DFT results

ordered Hf0.5Ti0.5O2 [P21], (001)-oriented surface, 15.2 Å thick film by LDA+U -> electron affinity 1.47 eV
MoNi [P4/nmm] by PET-OMat-S (machine-learned potential) -> lowest optical phonon at the zone centre (negative if imaginary) 37.49 cm⁻¹
TiMo3N4 [P-6m2], neutral N vacancy (next to 3 Mo and 3 Ti), 32-atom cell by rSCAN -> density of states within about 0.4 eV of the Fermi level 0.450 states/eV per atom
Zr4TaC5 [I4/mmm], (110)-oriented surface, 9.2 Å thick film by DFT (PBEsol) -> density of states within about 0.2 eV of the Fermi level 0.200 states/eV per atom
TiSnSSe3 [Pm], sheet, 1 layer by r2SCAN+SOC -> work function 5.86 eV
Y2Sc2Si3 [P-6m2], (11-20)-oriented surface, 9.4 Å thick film by PET-OMat-S (machine-learned potential) -> surface energy 0.93 J/m2
CuC2N2S2, lithium on the copper site (Li_Cu) in a sheet, site fraction 1/5 by DFT-LDA -> density of states within about 0.4 eV of the Fermi level 0.301 states/eV per atom
Sn2Ge4Se3Te3 [Cm], (010)-oriented surface, 6.3 Å thick film by DFT (PBEsol) -> electron affinity 4.24 eV
nitrate of potash-III by PBE0@PBE -> computed smallest direct gap 5.958 eV
boron nitride (BN) [P-6m2], ultrathin sheet, N = 3 layers by rev-vdW-DF2 -> electron affinity 1.56 eV [experiment: BN (cubic, F-43m): electron affinity -0.3 eV]
graphite (carbon) [P63/mmc], neutral carbon vacancy (V_C) (site 2 of 2), 48-atom host supercell, chemical potentials taken from the elemental phases by DFT-LDA (remark: doubtful) -> formation energy 8.20 eV
ordered In0.5Al0.5P [P3m1], carbon on the phosphorus site (C_P) (next to 1 Al and 3 In), site fraction 1/18 by DFT (PBEsol) -> lattice constant a 3.957 Å, lattice constant c 6.551 Å, mean distance from the doped site to its 4 nearest neighbours 2.135 Å, change in volume per atom -2.610 %